Al5P2As3 (R3m)
functional: SevenNet-l3i5 (machine-learned potential)
cell volume per atom: 22.3 Å3/atom

rock-salt NbC (Fm-3m, #225)
functional: PBEsol
elastic stiffness coefficient c44: 175.5 GPa
Poisson's ratio (Voigt–Reuss–Hill average): 0.226
longitudinal sound velocity vl (polycrystalline): 8.824 km s⁻¹
transverse elastic wave velocity in the polycrystal: 5.248 km s⁻¹
Debye characteristic temperature from elastic data: 773.6 K
expt.: C44 150 GPa (rock salt, single crystal), Poisson's ratio 0.227, Debye temperature 637 K (NaCl type, 298 K, diffraction, X-ray Debye-Waller factors)

WTiS3Te (P3m1, #156)
functional: PBE+D3(BJ)
cell volume per atom: 19.2 Å3/atom

Ti2Nb3CN4 (Immm), +2.4% biaxial strain in the (010) plane
functional: PBEsol
cell volume per atom: 10.5 Å3/atom

ZrWN2 (Imm2)
functional: PET-OMat-S (machine-learned potential)
remark: without LO-TO splitting
highest phonon wavenumber at q = 0 (without LO–TO splitting): 590 cm⁻¹

GeSi2O6 (C2), +2.4% uniaxial strain along [001]
functional: PBEsol
ΔE vs. the undeformed cell: 1.995 meV per atom
tension-positive uniaxial stress: 2.110 GPa

Ti2PtNiSi2 (Pmn2_1, #31), +1.5% biaxial strain in the (010) plane
functional: rev-vdW-DF2
DOS within ~0.4 eV of EF: 0.509 states/eV per atom

FeCoPtNi (Pmmm, #47)
functional: PET-OMat-S (machine-learned potential)
cell volume per atom: 12.4 Å3/atom

YCd3 (Fm-3m, #225)
functional: r²SCAN+rVV10
DOS within ~0.2 eV of EF: 0.297 states/eV per atom
mean carrier speed at the Fermi energy: 9.107 10⁵ m/s

B2AsSb (R3m, #160), +1% uniaxial strain along [0001]
functional: PBE
ΔE vs. the undeformed cell: 1.321 meV per atom
tension-positive uniaxial stress: 2.563 GPa

LiLaTi2O6 (I-42m, #121), at 6 GPa
functional: PBEsol
cell volume per atom: 10.8 Å3/atom

FePtAuNi (Pmmm, #47), at 8 GPa
functional: PET-OMat-S (machine-learned potential)
cell volume per atom: 13.2 Å3/atom